Simulation summary

- chalcopyrite CuInSe2 (space group I-42d), (110) surface, 10.2 Å film: GGA-PBEsol surface formation energy 0.41 J m⁻²
- CdIn(110) surface (space group P4/nmm), thickness t = 4.5 Å: GGA-PBEsol surface formation energy 0.60 J m⁻²
- MgPbO3(11-20) surface (space group R3c), thickness t = 10.8 Å: GGA-PBEsol surface formation energy 1.22 J m⁻²
- TiSi (space group Cmmm), (100) surface, 10.9 Å film: r2SCAN meta-GGA (remark: doubtful: it includes the strain energy of another functional's geometry) surface formation energy 1.68 J m⁻²